Relaxed structures from a DFT study of interstitial C near the interface of Al2O3 on 4H-SiC(0001)

They can include metastable forms and reference structures, such as a clean host or a free molecule. Learned potentials proposed many of the starting structures, and made any amorphous part.

A periodic cell (Al50C76H4O81Si75, charge -2), relaxed in r2SCAN:
286
Lattice="11.0974 0 0 -0.4268 11.0892 0 0.2194 0.2714 24.2736" pbc="T T T"
C 0.093 0.065 0.148
C 8.175 0.779 0.093
C 4.29 4.431 0.135
C 7.304 3.723 0.233
C 6.503 6.643 0.212
C 0.443 8.207 0.188
C 8.68 8.907 0.241
C 5.595 9.604 0.195
C 5.185 1.494 0.298
C 2.275 2.299 0.283
C 10.294 3.079 0.271
C 1.281 5.189 0.301
C 3.444 7.5 0.279
C 2.591 10.446 0.289
C 9.457 5.972 0.416
Si 4.754 6.168 0.736
Si 6.49 0.247 0.782
Si 0.464 1.844 0.776
Si 8.603 2.507 0.788
Si 5.598 3.253 0.815
Si 1.7 6.985 0.802
Si 6.9 8.382 0.783
Si 9.016 10.676 0.774
Si 2.647 4.033 0.924
Si 7.736 5.43 0.889
Si 3.926 9.19 0.901
Si 0.887 9.876 0.864
Si 3.51 1.041 0.958
Si 10.693 4.72 1.01
Si 9.92 7.686 0.952
C 6.474 0.283 2.716
C 0.51 1.773 2.711
C 8.594 2.5 2.729
C 5.599 3.251 2.74
C 4.744 6.207 2.694
C 1.752 6.942 2.737
C 6.914 8.421 2.711
C 9.042 10.659 2.704
C 3.484 1.037 2.815
C 2.621 4.001 2.797
C 7.736 5.454 2.785
C 9.884 7.692 2.822
C 3.896 9.188 2.78
C 0.91 9.91 2.761
C 10.724 4.731 2.861
Si 5.19 7.928 3.347
Si 7.328 10.151 3.346
Si 1.765 0.541 3.387
Si 9.88 1.289 3.353
Si 6.89 2.013 3.355
Si 3.912 2.771 3.409
Si 0.915 3.493 3.409
Si 9.004 4.218 3.413
Si 6.02 4.977 3.373
Si 3.049 5.736 3.378
Si 0.064 6.461 3.433
Si 8.167 7.186 3.393
Si 2.187 8.669 3.382
Si 10.301 9.426 3.39
Si 4.35 10.894 3.402
C 1.762 0.541 5.287
C 9.877 1.287 5.271
C 6.879 2.016 5.274
C 3.901 2.765 5.305
C 0.916 3.492 5.305
C 9.01 4.232 5.309
C 6.022 4.981 5.284
C 3.045 5.726 5.289
C 0.061 6.461 5.321
C 8.161 7.195 5.295
C 5.181 7.931 5.268
C 2.189 8.67 5.288
C 10.297 9.425 5.288
C 7.317 10.151 5.263
C 4.33 10.892 5.296
Si 6.462 0.291 5.906
Si 3.471 1.036 5.913
Si 0.484 1.77 5.913
Si 8.582 2.508 5.912
Si 5.611 3.257 5.916
Si 2.622 3.998 5.922
Si 10.725 4.728 5.924
Si 7.73 5.47 5.918
Si 4.751 6.212 5.918
Si 1.767 6.949 5.93
Si 9.869 7.697 5.915
Si 6.882 8.429 5.909
Si 3.901 9.163 5.91
Si 0.909 9.904 5.91
Si 9.016 10.653 5.902
C 6.447 0.287 7.8
C 3.465 1.037 7.802
C 0.481 1.77 7.802
C 8.572 2.51 7.81
C 5.61 3.261 7.812
C 2.619 3.997 7.818
C 10.724 4.73 7.814
C 7.736 5.476 7.809
C 4.749 6.212 7.821
C 1.765 6.943 7.823
C 9.867 7.7 7.799
C 6.872 8.43 7.808
C 3.892 9.164 7.811
C 0.909 9.898 7.8
C 9.008 10.653 7.794
Si 8.141 0.78 8.438
Si 5.177 1.534 8.43
Si 2.19 2.272 8.437
Si 10.286 2.997 8.422
Si 9.443 5.979 8.441
Si 0.477 8.171 8.443
Si 8.58 8.927 8.436
Si 2.611 10.401 8.44
Si 10.723 11.128 8.423
Si 7.308 3.767 8.466
Si 4.329 4.483 8.461
Si 1.334 5.218 8.46
Si 6.46 6.701 8.46
Si 3.468 7.444 8.461
Si 5.595 9.656 8.466
C 8.114 0.775 10.339
C 5.165 1.543 10.302
C 2.186 2.278 10.347
C 10.271 2.987 10.301
C 9.457 5.997 10.318
C 0.481 8.163 10.338
C 8.574 8.937 10.318
C 2.603 10.411 10.338
C 10.721 11.117 10.311
C 7.312 3.785 10.392
C 4.325 4.474 10.374
C 1.329 5.204 10.372
C 6.465 6.696 10.352
C 3.457 7.441 10.364
C 5.58 9.651 10.383
Si 3.47 1.051 10.935
Si 0.465 1.763 10.894
Si 8.562 2.498 10.887
Si 10.69 4.722 10.946
Si 0.902 9.884 10.943
Si 8.995 10.655 10.919
Si 6.39 0.295 10.999
Si 5.609 3.241 11.004
Si 2.615 3.992 10.979
Si 7.788 5.533 11.043
Si 4.76 6.213 10.966
Si 1.749 6.923 10.979
Si 9.86 7.722 10.964
Si 6.875 8.42 11.005
Si 3.868 9.169 10.99
H 0.461 1.736 12.374
O 10.575 4.639 12.53
H 4.732 6.196 12.459
O 6.169 0.385 12.63
O 3.538 1.111 12.594
O 8.485 2.419 12.552
O 1.821 6.901 12.639
O 9.763 7.905 12.616
O 6.932 8.29 12.601
O 3.719 9.274 12.639
O 0.876 9.709 12.588
O 9.087 10.746 12.557
O 5.624 3.117 12.658
O 2.697 3.985 12.664
O 8.024 5.7 12.675
Al 8.128 7.448 13.581
Al 4.246 10.949 13.603
Al 6.955 2.369 13.669
Al 9.332 4.178 13.687
Al 2.071 8.536 13.662
Al 10.192 9.468 13.695
Al 9.554 1.081 13.774
Al 3.577 2.654 13.778
Al 2.538 5.398 13.973
O 10.261 2.671 14.246
O 10.499 11.181 14.423
O 7.92 1.037 14.591
O 7.705 3.786 14.562
O 8.746 8.898 14.63
O 2.732 10.209 14.61
O 4.775 1.633 14.697
O 2.036 1.813 14.689
O 2.911 7.066 14.728
O 3.777 4.239 14.838
O 0.511 8.863 14.787
O 1.183 4.602 14.95
Al 1.12 11.097 14.863
O 9.69 5.325 15.05
Al 0.671 2.865 15.099
O 5.23 10.283 15.105
O 7.551 6.861 15.231
Al 7.801 5.161 15.718
Al 6.631 11.182 15.778
Al 0.073 5.561 15.962
Al 3.882 9.586 16.076
Al 8.156 8.403 16.246
Al 4.616 1.435 16.45
Al 4.301 4.34 16.532
Al 2.847 7.155 16.498
O 0.967 6.922 16.574
Al 0.402 8.626 16.605
O 0.735 10.866 16.637
O 11.154 2.428 16.738
O 6.121 4.353 16.66
O 6.331 1.414 16.828
O 2.319 8.88 16.791
O 4.53 7.971 16.882
O 7.387 10.034 16.888
O 9.743 8.515 17.136
O 3.508 11.055 17.054
O 8.711 5.003 17.303
O 3.158 5.541 17.295
O 3.91 2.772 17.39
Al 6.904 2.962 17.573
O 0.199 4.822 17.608
Al 0.312 0.971 17.673
Al 9.974 3.597 17.734
O 7.313 7.431 17.732
O 8.568 2.475 17.77
Al 1.998 10.383 17.872
Al 5.644 7.762 18.26
Al 8.599 6.387 18.416
Al 1.732 5.256 18.455
O 0.629 9.102 18.587
O 9.726 11.295 18.604
O 1.893 0.944 18.718
Al 7.164 10.29 18.68
O 5.592 9.469 18.922
Al 9.952 8.927 18.998
Al 3.209 2.253 19.101
O 6.374 3.458 19.224
Al 9.093 1.505 19.326
O 10.368 2.837 19.31
O 2.165 3.712 19.269
O 2.83 9.917 19.298
O 9.884 7.126 19.366
O 7.396 0.803 19.454
O 5.396 6.42 19.544
O 4.664 1.197 19.555
O 1.717 6.609 19.628
O 8.229 9.242 19.565
Al 4.382 10.495 19.74
O 8.18 5.43 19.819
Al 1.878 8.447 19.836
Al 6.501 5.057 19.999
C 1.515 1.21 20.297
Al 0.742 3.049 20.297
Al 5.932 2.186 20.422
O 3.456 8.162 20.658
O 0.29 4.729 20.87
Al 9.633 6.125 20.943
O 10.201 9.571 20.899
O 9.491 1.047 21.122
Al 4.457 6.894 21.089
Al 10.623 11.313 21.118
O 4.681 3.186 21.202
Al 1.451 5.973 21.425
Al 8.509 9.098 21.379
O 1.42 9.129 21.481
O 4.552 10.326 21.493
O 3.339 5.596 21.65
O 8.391 7.314 21.677
O 7.205 2.308 21.788
O 6.515 5.155 21.821
O -0.037 7.005 21.802
O 5.807 7.842 21.856
O 7.261 10.281 21.948
O 0.642 2.56 22.049
O 9.247 4.609 22.117
Al 3.048 9.4 22.059
Al 8.215 0.884 22.334
Al 2.031 1.275 22.294
Al 7.662 3.917 22.544
Al 3.968 4.102 22.496
Al 6.987 6.757 22.549
Al 0.01 8.663 22.485
Al 5.752 9.538 22.508
Al 10.898 3.988 22.652
O 0.124 11.278 22.917
O 2.927 2.651 23.11
O 1.22 5.149 23.146
O 3.616 8.122 23.142
O 9.356 9.179 23.099
O 2.688 10.939 23.076
H 5.312 1.745 23.478
H 9.748 6.264 23.603

A periodic cell (Al50C76H4O81Si75, charge +1, net moment 1 μB), relaxed in r2SCAN:
286
Lattice="11.0974 0 0 -0.4268 11.0892 0 0.2194 0.2714 24.2736" pbc="T T T"
C 8.152 0.828 0.149
C 10.302 3.104 0.246
C 4.262 4.452 0.19
C 6.483 6.688 0.219
C 0.405 8.238 0.182
C 5.563 9.657 0.199
C 0.032 0.131 0.332
C 5.15 1.536 0.325
C 7.291 3.774 0.252
C 3.412 7.52 0.257
C 8.629 8.928 0.303
C 2.554 10.491 0.29
C 2.184 2.355 0.386
C 1.268 5.261 0.384
C 9.442 6.003 0.438
Si 6.461 0.289 0.823
Si 8.583 2.546 0.817
Si 4.729 6.204 0.756
Si 6.863 8.424 0.825
Si 0.433 1.869 0.918
Si 5.585 3.287 0.859
Si 7.714 5.476 0.916
Si 1.677 7.041 0.854
Si 3.898 9.221 0.894
Si 0.841 9.917 0.889
Si 8.972 10.704 0.866
Si 3.465 1.09 0.983
Si 2.615 4.074 1.008
Si 9.889 7.725 0.994
Si 10.684 4.764 1.069
C 6.45 0.312 2.737
C 8.582 2.537 2.745
C 4.722 6.238 2.702
C 6.881 8.451 2.736
C 3.452 1.07 2.828
C 0.473 1.825 2.804
C 5.584 3.28 2.762
C 7.717 5.489 2.801
C 1.731 6.984 2.768
C 3.868 9.212 2.771
C 0.891 9.938 2.781
C 9.003 10.682 2.767
C 2.599 4.039 2.854
C 10.7 4.757 2.897
C 9.867 7.72 2.85
Si 1.737 0.57 3.421
Si 9.85 1.316 3.407
Si 6.875 2.041 3.376
Si 3.894 2.802 3.437
Si 8.979 4.25 3.444
Si 6.003 5.008 3.391
Si 3.031 5.774 3.41
Si 8.145 7.217 3.417
Si 5.166 7.956 3.361
Si 2.166 8.702 3.407
Si 10.279 9.453 3.422
Si 7.297 10.175 3.385
Si 4.324 10.92 3.409
Si 0.894 3.529 3.474
Si 0.044 6.494 3.465
C 1.747 0.56 5.31
C 9.857 1.307 5.307
C 6.87 2.036 5.284
C 3.89 2.785 5.32
C 0.901 3.521 5.347
C 8.996 4.252 5.331
C 6.011 5 5.293
C 3.032 5.751 5.31
C 0.046 6.479 5.342
C 8.15 7.214 5.311
C 5.166 7.949 5.27
C 2.176 8.691 5.301
C 10.284 9.443 5.31
C 7.298 10.167 5.285
C 4.315 10.91 5.296
Si 6.449 0.309 5.911
Si 3.46 1.054 5.917
Si 0.471 1.791 5.935
Si 8.568 2.528 5.934
Si 5.602 3.274 5.923
Si 2.612 4.02 5.941
Si 7.718 5.489 5.934
Si 4.742 6.231 5.921
Si 1.75 6.97 5.945
Si 9.858 7.715 5.935
Si 6.869 8.444 5.915
Si 3.89 9.178 5.907
Si 0.896 9.919 5.924
Si 9 10.668 5.919
Si 10.709 4.75 5.953
C 6.445 0.299 7.801
C 3.465 1.046 7.799
C 0.48 1.783 7.819
C 8.568 2.521 7.828
C 5.608 3.268 7.815
C 2.617 4.006 7.83
C 10.713 4.742 7.838
C 7.73 5.485 7.824
C 4.748 6.218 7.811
C 1.748 6.952 7.835
C 9.863 7.71 7.821
C 6.872 8.436 7.806
C 3.891 9.167 7.797
C 0.903 9.904 7.81
C 9.003 10.659 7.806
Si 8.143 0.789 8.436
Si 5.174 1.539 8.422
Si 2.196 2.277 8.439
Si 10.282 3.006 8.435
Si 3.462 7.438 8.431
Si 8.575 8.932 8.442
Si 5.596 9.66 8.437
Si 2.616 10.406 8.408
Si 10.72 11.138 8.414
Si 7.303 3.772 8.471
Si 4.33 4.492 8.451
Si 1.329 5.222 8.466
Si 9.435 5.991 8.457
Si 6.453 6.712 8.454
Si 0.469 8.182 8.464
C 8.132 0.772 10.339
C 5.175 1.534 10.304
C 10.275 2.987 10.319
C 9.451 6.005 10.337
C 6.459 6.704 10.344
C 3.453 7.413 10.316
C 8.571 8.934 10.331
C 5.586 9.644 10.342
C 2.627 10.397 10.291
C 10.73 11.122 10.294
C 2.212 2.265 10.359
C 7.311 3.777 10.403
C 4.336 4.472 10.352
C 1.33 5.194 10.376
C 0.479 8.176 10.398
Si 6.416 0.281 10.943
Si 3.492 1.015 10.912
Si 0.482 1.762 10.866
Si 8.565 2.494 10.905
Si 10.689 4.726 10.946
Si 4.759 6.207 10.944
Si 3.877 9.123 10.886
Si 0.933 9.918 10.896
Si 9.013 10.647 10.903
Si 5.605 3.238 10.98
Si 2.638 3.991 10.968
Si 7.768 5.527 11.019
Si 1.76 6.907 10.964
Si 9.844 7.725 10.995
Si 6.864 8.423 10.989
H 0.529 1.684 12.351
H 4.722 6.199 12.436
O 10.556 4.666 12.527
O 3.775 9.133 12.538
O 6.225 0.306 12.586
O 3.55 0.936 12.619
O 8.498 2.405 12.57
O 5.558 3.07 12.645
O 2.802 3.989 12.643
O 1.868 6.862 12.621
O 6.894 8.327 12.608
O 1.027 9.933 12.568
O 9.148 10.71 12.55
O 7.937 5.708 12.654
O 9.685 7.931 12.677
Al 4.345 10.661 13.409
Al 8.054 7.341 13.487
Al 9.675 1.058 13.713
Al 3.913 2.764 13.708
Al 9.389 4.031 13.664
Al 2.152 8.406 13.653
Al 10.204 9.468 13.711
Al 6.912 2.239 13.774
Al 1.86 0.19 13.897
Al 2.646 5.375 13.93
O 10.409 2.607 14.131
O 10.732 11.175 14.309
O 8.051 0.886 14.541
O 2.228 1.875 14.528
O 2.817 10.158 14.469
O 7.765 3.691 14.564
O 0.506 8.594 14.57
O 5.222 1.792 14.686
O 3.072 7.045 14.667
O 8.506 9.178 14.667
O 3.978 4.315 14.768
O 1.31 4.553 14.925
O 5.348 10.078 14.859
Al 0.8 2.82 15.017
O 9.786 5.171 15.034
Al 7.128 10.371 15.034
O 7.706 6.819 15.207
Al 7.974 5.065 15.688
Al 0.177 5.509 15.927
Al 4.007 9.524 15.942
Al 8.191 8.274 16.288
Al 4.993 1.329 16.356
Al 4.504 4.343 16.445
Al 2.997 7.111 16.442
Al 0.577 8.556 16.368
O 1.176 6.822 16.489
O 11.062 2.344 16.598
O 2.445 8.871 16.617
O 6.294 4.326 16.754
O 4.647 7.958 16.849
O 9.891 8.034 16.804
O 7.304 9.914 16.768
O 0.459 10.421 16.757
O 3.664 11.023 16.875
O 4.145 2.716 17.14
O 6.488 1.264 17.257
O 8.877 4.963 17.266
O 3.345 5.493 17.28
Al 0.307 0.839 17.449
O 0.367 4.728 17.592
Al 2.06 10.442 17.612
Al 10.109 3.534 17.712
Al 6.865 2.956 17.832
O 7.366 7.434 17.79
O 1.944 1.081 18.146
O 8.566 2.676 18.122
Al 5.697 7.887 18.282
Al 6.774 10.847 18.294
Al 1.917 5.183 18.389
Al 8.512 6.221 18.377
O 9.99 0.314 18.547
Al 10.217 8.445 18.52
O 0.799 8.569 18.456
Al 3.291 2.124 18.572
O 5.529 9.64 18.837
C 9.234 10.029 18.777
O 10.651 2.663 19.248
O 2.371 3.551 19.181
O 2.619 10.013 19.215
O 9.777 6.978 19.319
O 6.038 3.527 19.401
O 4.533 1.175 19.516
Al 9.085 1.65 19.524
O 8.099 9.944 19.532
O 5.388 6.564 19.586
O 7.278 1.084 19.657
O 1.789 6.39 19.72
Al 4.213 10.435 19.713
O 8.056 5.364 19.819
Al 1.896 8.371 19.788
Al 6.368 5.146 20.035
Al 1.012 2.899 20.137
Al 5.874 2.08 20.487
O 3.521 8.269 20.525
Al 9.391 6.258 20.937
O 1.516 1.395 21.004
O 0.655 4.212 21.217
Al 4.427 6.983 21.161
O 10.23 9.801 21.179
O 9.599 1.275 21.255
Al 1.484 5.843 21.448
Al 8.517 9.34 21.403
O 8.236 7.512 21.501
O 1.406 8.964 21.467
O 4.469 10.407 21.477
Al 11.136 0.373 21.558
O 4.394 2.594 21.626
O 3.427 5.532 21.647
O 10.96 6.864 21.694
O 7.159 2.438 21.861
O 6.415 5.25 21.854
O 5.744 7.997 21.898
O 7.249 10.468 21.985
Al 2.964 1.475 22.132
O 9.216 4.745 22.063
Al 3.001 9.365 22.063
Al 8.216 1.046 22.423
Al -0.055 8.57 22.475
Al 5.745 9.701 22.51
Al 7.61 4.035 22.576
Al 3.918 4.102 22.64
Al 6.927 6.909 22.557
Al 10.821 4.235 22.766
O 2.686 10.975 23.034
O 3.507 8.025 23.084
O 0.408 0.522 23.191
O 2.567 2.853 23.182
O 1.193 5.309 23.23
O 9.249 9.075 23.165
H 5.353 1.802 23.505
H 9.728 6.323 23.625

A periodic cell (Al50C76H4O81Si75, net moment 2 μB), relaxed in r2SCAN:
286
Lattice="11.0974 0 0 -0.4268 11.0892 0 0.2194 0.2714 24.2736" pbc="T T T"
C 8.164 0.786 0.14
C 10.319 3.066 0.231
C 7.307 3.738 0.227
C 4.27 4.424 0.18
C 6.472 6.644 0.239
C 0.429 8.192 0.215
C 5.575 9.618 0.185
C 0.049 0.08 0.286
C 5.166 1.506 0.32
C 3.419 7.503 0.271
C 8.67 8.9 0.27
C 2.576 10.467 0.279
C 2.2 2.323 0.378
C 1.285 5.223 0.387
C 9.451 5.966 0.435
Si 6.473 0.254 0.812
Si 8.598 2.51 0.799
Si 5.599 3.259 0.845
Si 4.728 6.177 0.766
Si 6.881 8.389 0.793
Si 0.449 1.826 0.889
Si 7.722 5.439 0.911
Si 1.697 7.003 0.869
Si 3.913 9.197 0.897
Si 0.863 9.885 0.88
Si 8.992 10.672 0.855
Si 3.481 1.061 0.979
Si 2.629 4.041 1.006
Si 9.907 7.685 0.994
Si 10.697 4.727 1.056
C 6.463 0.286 2.732
C 8.596 2.512 2.733
C 4.728 6.215 2.71
C 6.902 8.429 2.717
C 3.467 1.048 2.826
C 0.487 1.792 2.784
C 5.598 3.259 2.754
C 7.728 5.462 2.797
C 1.747 6.957 2.779
C 9.878 7.695 2.849
C 3.884 9.194 2.775
C 0.909 9.915 2.776
C 9.021 10.657 2.758
C 2.614 4.013 2.853
C 10.714 4.73 2.889
Si 1.752 0.547 3.419
Si 9.866 1.292 3.397
Si 6.888 2.019 3.368
Si 3.909 2.778 3.436
Si 8.993 4.225 3.437
Si 6.013 4.986 3.389
Si 3.042 5.749 3.418
Si 8.157 7.195 3.41
Si 5.181 7.938 3.358
Si 2.182 8.681 3.411
Si 10.297 9.431 3.42
Si 7.313 10.152 3.378
Si 4.338 10.9 3.412
Si 0.906 3.5 3.464
Si 0.058 6.467 3.464
C 1.761 0.547 5.311
C 9.872 1.292 5.299
C 6.884 2.022 5.279
C 3.903 2.769 5.32
C 0.913 3.5 5.34
C 9.008 4.237 5.323
C 6.021 4.988 5.29
C 3.044 5.734 5.314
C 0.059 6.462 5.342
C 8.161 7.204 5.304
C 5.178 7.941 5.272
C 2.189 8.679 5.308
C 10.302 9.43 5.31
C 7.312 10.154 5.282
C 4.326 10.898 5.302
Si 6.461 0.296 5.914
Si 3.472 1.04 5.928
Si 0.482 1.774 5.941
Si 8.584 2.513 5.928
Si 5.614 3.261 5.92
Si 2.623 4.004 5.94
Si 10.722 4.732 5.95
Si 7.731 5.479 5.924
Si 4.753 6.223 5.925
Si 9.871 7.702 5.933
Si 6.88 8.433 5.919
Si 3.901 9.172 5.924
Si 0.913 9.91 5.937
Si 9.016 10.655 5.921
Si 1.766 6.958 5.95
C 6.452 0.292 7.802
C 3.474 1.043 7.813
C 0.49 1.773 7.827
C 8.583 2.513 7.817
C 5.62 3.266 7.809
C 2.625 4 7.827
C 10.727 4.731 7.834
C 7.746 5.485 7.806
C 4.758 6.222 7.816
C 1.767 6.95 7.838
C 9.877 7.705 7.813
C 6.879 8.432 7.81
C 3.898 9.173 7.822
C 0.92 9.904 7.825
C 9.016 10.654 7.808
Si 8.148 0.783 8.436
Si 5.184 1.537 8.43
Si 10.293 2.997 8.446
Si 7.326 3.774 8.446
Si 4.338 4.495 8.439
Si 9.45 5.984 8.447
Si 8.586 8.926 8.441
Si 10.732 11.13 8.442
Si 2.203 2.273 8.452
Si 1.34 5.222 8.463
Si 6.469 6.704 8.456
Si 3.476 7.448 8.457
Si 0.485 8.181 8.465
Si 5.606 9.658 8.461
Si 2.623 10.415 8.459
C 8.124 0.772 10.328
C 5.186 1.552 10.308
C 10.28 2.982 10.334
C 4.342 4.487 10.336
C 9.471 6 10.319
C 6.48 6.693 10.346
C 8.582 8.929 10.319
C 10.735 11.117 10.328
C 2.21 2.282 10.365
C 7.34 3.793 10.354
C 1.342 5.206 10.37
C 3.469 7.442 10.355
C 0.497 8.174 10.373
C 5.598 9.649 10.37
C 2.628 10.432 10.368
Si 0.488 1.76 10.912
Si 8.555 2.49 10.895
Si 5.646 3.269 10.903
Si 2.639 4.004 10.949
Si 10.704 4.727 10.949
Si 4.776 6.217 10.949
Si 9 10.647 10.9
Si 6.412 0.289 10.984
Si 3.498 1.076 10.987
Si 7.802 5.527 11.026
Si 1.766 6.921 10.968
Si 9.866 7.72 10.969
Si 6.885 8.412 11.002
Si 3.891 9.163 10.958
Si 0.927 9.902 10.972
H 0.548 1.694 12.387
H 4.74 6.186 12.442
O 8.389 2.41 12.544
O 10.604 4.686 12.534
O 9.047 10.708 12.536
O 6.171 0.339 12.614
O 5.666 3.224 12.578
O 2.806 4.026 12.636
O 1.863 6.875 12.635
O 9.743 7.886 12.625
O 6.913 8.251 12.599
O 3.77 9.24 12.614
O 0.951 9.765 12.628
O 3.625 1.187 12.68
O 8.032 5.652 12.669
Al 4.135 3.01 13.531
Al 4.257 10.821 13.497
Al 9.315 4.171 13.634
Al 8.091 7.384 13.581
Al 9.533 1.032 13.738
Al 2.096 8.477 13.663
Al 10.077 9.403 13.704
Al 6.925 2.351 13.767
Al 2.575 5.474 13.921
O 10.288 2.625 14.032
O 10.393 11.068 14.435
O 7.954 1.014 14.609
O 5.153 2.002 14.646
O 7.737 3.766 14.591
O 8.663 8.852 14.637
O 2.765 10.115 14.604
O 3.959 4.435 14.725
O 2.936 7.113 14.722
O 0.502 8.805 14.74
Al 1.03 10.797 14.757
Al 0.627 2.946 14.935
O 1.279 4.62 14.92
O 9.765 5.242 15.041
O 1.665 1.523 15.213
O 7.573 6.778 15.234
O 5.155 10.524 15.157
Al 7.92 5.115 15.754
Al 6.727 11.161 15.818
Al 0.12 5.495 16.021
Al 3.865 9.609 16.112
Al 4.797 1.351 16.251
Al 8.11 8.331 16.25
Al 4.454 4.409 16.423
O 10.958 2.74 16.546
Al 2.88 7.165 16.49
O 0.693 10.524 16.541
O 1.004 6.907 16.558
Al 0.382 8.608 16.625
Al 0.618 1.162 16.834
O 6.239 4.393 16.758
O 4.597 8 16.811
O 6.442 1.383 16.915
O 2.38 8.848 16.922
O 7.302 9.922 16.9
O 3.503 11.117 17.048
O 4.08 2.774 17.107
O 9.696 8.359 17.156
O 10.078 0.463 17.284
O 8.893 5.084 17.309
O 3.259 5.536 17.272
Al 6.803 2.967 17.73
O 0.315 4.833 17.743
O 7.29 7.395 17.725
Al 10.018 3.631 17.813
Al 1.912 10.45 17.863
O 1.827 1.16 18.19
O 8.467 2.723 18.169
Al 5.658 7.826 18.233
Al 1.889 5.199 18.449
Al 8.646 6.458 18.379
C 9.283 11.116 18.427
Al 3.269 2.131 18.544
O 0.564 9.034 18.624
Al 7.214 10.351 18.742
O 5.564 9.532 18.898
Al 9.874 8.962 19.018
O 2.366 3.561 19.187
O 10.55 2.686 19.299
O 6.095 3.483 19.379
O 2.649 10.074 19.395
O 4.547 1.218 19.478
Al 9.029 1.615 19.513
O 5.358 6.486 19.535
O 9.843 7.174 19.454
O 7.253 0.871 19.672
O 1.725 6.466 19.714
O 8.116 9.154 19.685
Al 4.303 10.498 19.667
O 8.121 5.489 19.784
Al 1.79 8.435 19.834
Al 6.452 5.128 19.964
Al 0.98 2.846 20.084
Al 5.891 2.043 20.469
O 3.413 8.184 20.58
O 10.183 9.704 20.947
O 1.501 1.362 20.992
Al 9.429 6.247 20.956
Al 4.421 6.922 21.068
O 0.707 4.18 21.197
O 9.592 1.195 21.253
Al 1.51 5.82 21.446
Al 8.506 9.154 21.449
O 4.517 10.359 21.442
Al 11.128 0.272 21.48
O 1.364 9.063 21.528
O 4.408 2.558 21.622
O 3.427 5.491 21.616
O 7.19 2.362 21.827
O 6.439 5.15 21.805
O 11.021 6.828 21.762
O 8.302 7.358 21.774
O 5.736 7.892 21.871
O 9.261 4.662 22.028
Al 3.025 9.355 22.03
O 7.28 10.358 22
Al 2.956 1.447 22.107
Al 8.231 0.95 22.41
Al 7.655 3.963 22.536
Al 0 8.505 22.542
Al 5.75 9.613 22.486
Al 3.929 4.067 22.618
Al 6.872 6.781 22.589
Al 10.862 4.179 22.737
O 2.741 10.968 23.028
O 0.405 0.377 23.132
O 3.513 8.05 23.114
O 9.379 9.151 23.132
O 2.58 2.817 23.175
O 1.237 5.246 23.233
H 5.358 1.768 23.5
H 9.723 6.282 23.622
